Pd2Te, film, in (001) orientation,, about 12 Å thick, with Ag for the outermost Pd by SCAN+rVV10 → electronic density of states near the Fermi level (within about 0.2 eV) 0.491 states/eV per atom
TiTaAl in P6_3/mmc, (10-10)-oriented surface, 15.8 Å film by SCAN+rVV10 → electronic density of states near the Fermi level (within about 0.2 eV) 0.621 states/eV per atom
Ba3Ca4 in I4/mmm, (001)-oriented surface, 15.5 Å film by BEEF-vdW (remark: doubtful: it includes the strain energy of another functional's geometry) → specific surface energy 0.3 J/m2
Ta10Ga6N in P-31m, point defect Cd_{Ga}, 1 in 12 by HSE06 (remark: doubtful: the average over energy may be far from the value at the Fermi level itself, and can even change the other way) → electronic density of states near the Fermi level (within about 0.4 eV) 0.341 states/eV per atom
K2OsBr6 in C2/m, (001)-oriented surface, 11.9 Å film by HSE06 → average nearest-neighbour interatomic distance 2.689 Å, slab thickness between the outermost nuclei 9.603 Å, smallest interatomic separation 2.442 Å
Heusler FeCo2Ge in Fm-3m by r²SCAN → unit-cell parameter a 5.704 Å; vs observed: a = 5.743 Å
Ba2PrSbO6 in R-3, neutral Ba-on-Pr antisite, 40-atom cell, from the pure elements by r²SCAN → formation energy 2.6 eV
CoIn in P6/mmm, (10-11)-oriented surface, 10.4 Å film by PET-OMat-S (machine-learned potential) → specific surface energy 1.1 J/m2